At the r²SCAN level, the (001) Mn2Al surface [I4/mmm] shows a surface energy of 1.9 J/m2. At the r²SCAN level, the (100) Sc6Co2Ge surface [Immm] (spin-paired calculation) shows a surface energy of 1.4 J/m2. At the r²SCAN level, the (10-4) La6Ir2O surface [P2_1/c] (remark: perhaps lowered by a distortion) shows a surface energy of 0.8 J/m2. At the r²SCAN level, the (111) surface of C15 LaOs2 [Fd-3m] shows a surface energy of 1.3 J/m2. According to r²SCAN, the (101) NdFe4Al8 surface [I4/mmm] has a surface energy of 1.8 J/m2. According to LDA, the (321) Sc4Ru7Ge6 surface [Im-3m] has a surface energy of 2.1 J/m2. According to r²SCAN, the (114) WMn2B4 surface [Immm] has a surface energy of 2.2 J/m2. At the r²SCAN level, the (111) Cs3Bi surface [Fm-3m] shows a surface energy of 0.1 J/m2. According to r²SCAN, the (001) Fe13Rh3 surface [P4/mmm] has a surface energy of 2.6 J/m2. At the r²SCAN level, the (10-11) ErMg3Ni8 surface [R3m] (spin-paired calculation) shows a surface energy of 1.8 J/m2. At the r²SCAN+rVV10 level, the (100) C7H4OClF surface [P2_1/c] shows a surface energy of 0.1 J/m2. At the r²SCAN+D4 level, the (10-10) surface of CS2O3F2 [P3121] shows a surface energy of 0.1 J/m2. According to r²SCAN, the (100) FeSbTe surface [P2_1/c] has a surface energy of 0.5 J/m2. At the r²SCAN level, the (100) Mn3Fe5 surface [Cmmm] shows a surface energy of 2.1 J/m2. According to r²SCAN+rVV10, the (010) Li2CdGeS4 surface [Pmn2_1] has a surface energy of 0.4 J/m2. At the r²SCAN+U level, the (10-14) Mg4V2O9 surface [P-3c1] shows a surface energy of 1.0 J/m2. At the r²SCAN level, the (110) Fe5Al4Si surface [P4/mmm] shows a surface energy of 1.8 J/m2. At the r²SCAN level, the (11-1) surface of wolframite-type MgMoO4 [P2/c] shows a surface energy of 0.8 J/m2. At the r²SCAN level, the (102) chalcopyrite MgSnP2 surface shows a surface energy of 0.8 J/m2. At the r²SCAN+rVV10 level, the (401) As2Se2S surface [C2/m] shows a surface energy of 0.2 J/m2. At the r²SCAN level, the (411) La3Au3Bi4 surface [I-43d] (remark: may be polar) shows a surface energy of 0.9 J/m2. According to r²SCAN, the (211) Fe9Co7 surface [Pm-3m] has a surface energy of 2.9 J/m2. At the r²SCAN level, the (001) Ti4MoN4 surface [I4/m] shows a surface energy of 1.8 J/m2. At the r²SCAN level, the (100) surface of BaAl4Se7 [Pc] (remark: may be polar) shows a surface energy of 0.5 J/m2.